DFT results

| formula | symmetry | method | mean nearest-neighbour (NN) distance of silicon for a coordination number of 6 [Å] |
|---|---|---|---|
| SnSi3O8 | Immm | DFT (PBEsol) | 1.819 |